Be2ZnHgS4 (P-42m)
functional: PBEsol
C13: 66.33 GPa
C33: 123.0 GPa
C44: 46.29 GPa
VRH Poisson's ratio: 0.306
longitudinal acoustic velocity (polycrystalline average): 5.207 km s⁻¹
isotropic aggregate V_S: 2.752 km s⁻¹

cubic Mg3HgTe4 (P-43m, #215)
functional: LDA
maximum zone-centre phonon frequency ω_max of the modelled cell: 270.9 cm⁻¹
mixing energy relative to HgTe and MgTe in the F-43m structure: 9.113 meV/atom

orthorhombic TaZr2TiN4 (Pmm2, #25)
functional: r2SCAN
density of states within about 0.2 eV of the Fermi energy: 0.386 states/eV per atom

monoclinic CdSnZn2Te4 (C2/m, #12), biaxially strained by +2% in the (010) plane
functional: HSE06
density of states within about 0.2 eV of the Fermi energy: 0.122 states/eV per atom
strain-induced change in total energy: 5.748 meV/atom
average in-plane stress (tensile positive): 1.694 GPa

hexagonal LiY2C3O9F (P-6m2, #187)
functional: LDA
average volume per atom: 9.9 Å3/atom

pyrite-type PdN2 (Pa-3, #205)
functional: HSE06
theoretical band gap: 0.51 eV

orthorhombic W5Ag (Cmmm, #65)
functional: HSE06
average volume per atom: 16.1 Å3/atom

tetragonal Sc2PdAu (P4/mmm, #123)
functional: PBEsol
ρλ perpendicular to the c-axis: 8.337 10⁻¹⁶ Ω m²
(ρλ)_c: 8.534 10⁻¹⁶ Ω m²

orthorhombic Fr2CuAgTiS4 (C222, #21)
functional: PBEsol
remark: without LO-TO splitting
highest Γ-point phonon frequency: 420 cm⁻¹

TaNb3Au6 (Amm2)
functional: PET-OMAD-S (machine-learned potential)
average volume per atom: 16.9 Å3/atom

LaAuO (P4/nmm)
functional: MS0
remark: doubtful: the gap is so narrow that the bands may be inverted
direction-averaged hole mass m_h (harmonic mean): 0.677 m_0

tetragonal RbAlO2 (I-42d, #122)
functional: SCAN
direction-averaged hole mass m_h (harmonic mean): 1.839 m_0

ilmenite-type MnIrO3
functional: PBEsol+DMFT
remark: not the ground state
largest lasting magnetic moment of any d shell in the paramagnetic regime: 4.629 Bohr magnetons
maximum instantaneous local moment of a d shell: 4.674 Bohr magnetons

tetragonal Si3GeS8 (I-42m, #121)
functional: LDA
ΔH_f: -0.65 eV/atom

MgLiVO4 (Cmcm)
functional: HSE06
maximum first-shell bond length around vanadium: 1.737 Å

NbPt2 (I4/mmm)
functional: BLYP
remark: without LO-TO splitting
highest Γ-point phonon frequency: 155 cm⁻¹